Simulation summary

Crystal & Case & Theory & Remark & Result \\
\hline
Sn on Ga's site with added H near the interface of amorphous Al2O3 on β-Ga2O3(-201) & 0.5 Å into the β-Ga2O3 from interface 1 & r²SCAN & one site in one model; one charge is only metastable; the same calculation in HSE06 missed its lab check & (+2/+1) charge-state transition level above the valence-band edge of β-Ga$_{2}$O$_{3}$ 3.27 eV \\
single O vacancy in the near-interface region of an amorphous SiO$_{2}$/(010)-oriented β-Ga$_{2}$O$_{3}$ structure & distance to interface 1 = 5.8 Å, in a-SiO$_{2}$, Si coordination number 2 & HISS & one site in one model; includes a wider rearrangement of the stack; not converged with the cell's size; the same calculation in HSE06 missed its lab check & (+2/0) charge-state transition level above the valence-band edge of β-Ga$_{2}$O$_{3}$ 3.06 eV \\